Simulation summary

TASK gives interstitial O near the interface of SiO2 on the polar faces of 4H-SiC (2.2 Å into the 4H-SiC from interface 2, the C face, (000-1), of 4H-SiC against SiO2, bonded to 3 Si at charge +2, bonded to 1 C + 2 Si at charge -2) (remark: one site in one model; includes a wider rearrangement of the stack; involves a charge that breaks a bond of the interface's own; the defect moves or rebonds away from this site; its depth differs with its charge; the same calculation in HSE06 missed its lab check) a transition level above valence band of 4H-SiC (+2/+1) of 0.61 eV and a transition level above valence band of 4H-SiC (+1/0) of 1.56 eV. TASK predicts that a vacant Si site near the interface of Al₂O₃ on 4H-SiC(0001) (5.9 Å into the 4H-SiC from interface 1, the Si face, (0001), of 4H-SiC against Al2O3, at a site bonded to 4 C) (remark: one site in one model; the defect moves or rebonds away from this site; the same calculation in HSE06 missed its lab check) has a transition level above valence band of 4H-SiC (+2/+1) of 1.06 eV, a transition level above valence band of 4H-SiC (+1/0) of 1.82 eV and a transition level above valence band of 4H-SiC (0/-1) of 0.98 eV.